Computed values

[PBE] GeNa₂O₄Zn (C2/m), substitutional gallium impurity at the zinc site (Ga_Zn), 1/4 substitution: cell parameter a = 10.98 Å, b lattice parameter = 3.058 Å, unit-cell parameter c = 5.325 Å, average distance from the dopant site to its 6 nearest neighbors = 2.060 Å, per-atom volume change ΔV/V_0 = 1.863 %